Computed values

hexagonal TaW3N4 (11-20) (P-6m2, #187), 7.2 Å thick layer by DFT-LDA -> work function 4.4 eV